D022 VNi3 [I4/mmm]
functional: DFT-PBEsol
density of states within about 0.2 eV of the Fermi energy: 0.660 states/eV per atom
mean magnitude of the group velocity on the Fermi surface: 2.740 10⁵ m/s